Within LDA, trigonal InGa$_3$Te$_2$S$_2$ [P3m1] (strained +1.12% in shear between [1$\bar{1}$00] and [11$\bar{2}$0]) is found to have a calculated band gap of 0.00 eV.
rhombohedral Ge$_5$HfN$_8$ [R$\bar{3}$m] was studied in PET-MAD-S 1.6 (machine-learned potential) (remark: without LO-TO splitting), where its highest zone-center phonon frequency equals 876 cm⁻¹.
CsAuO2 [C2/m] was studied in SevenNet-0+D3(BJ) (machine-learned potential), where its formation energy equals -0.72 eV per atom.
Within PBEsol, tetragonal Y$_3$Ru$_2$Ni [P4/mmm] (remark: without LO-TO splitting) is found to have a highest zone-center phonon frequency of 216 cm⁻¹.